Calculated properties

Compound  Symmetry  Case  Theory  Result
stibnite Sb₂S₃  No. 62  +4.5% biaxial strain in the (001) plane, other dimensions held  r²SCAN+D3(BJ)  strain energy per atom 22.31 meV per atom; average in-plane stress (tensile positive) 2.875 GPa
cadmoselite (CdSe)  -  +1.5% uniaxial strain along [11-20], other dimensions held  PET-MAD-S 1.6 (machine-learned potential)  strain energy per atom 1.384 meV per atom; uniaxial tensile stress (negative in compression) 1.019 GPa
InGaAsP  P-4m2  +0.75% uniaxial strain along [001]  GFN1-xTB (tight binding)  strain energy per atom 0.217 meV per atom; uniaxial tensile stress (negative in compression) 0.385 GPa
MgCd₃Zn₂Se₆  No. 156  +1.6% biaxial strain in the (11-20) plane  PET-OMat-S (machine-learned potential)  strain energy per atom 3.303 meV per atom; average in-plane stress (tensile positive) 1.210 GPa
AlB₂N₃  No. 119  +1% biaxial strain in the (001) plane, other dimensions held  PBEsol  strain energy per atom 2.993 meV per atom; average in-plane stress (tensile positive) 6.845 GPa
AlSb  No. 216  -1% uniaxial strain along [110]  PBEsol  strain energy per atom 0.727 meV per atom; uniaxial tensile stress (negative in compression) -0.794 GPa
BeCdSeTe  No. 25  +1.5% biaxial strain in the (100) plane, other dimensions held  PET-MAD-S 1.6 (machine-learned potential)  strain energy per atom 4.509 meV per atom; average in-plane stress (tensile positive) 1.844 GPa
AgTlTe  No. 62  +1.6% biaxial strain in the (001) plane, other dimensions held  r²SCAN+rVV10  strain energy per atom 3.969 meV per atom; average in-plane stress (tensile positive) 1.372 GPa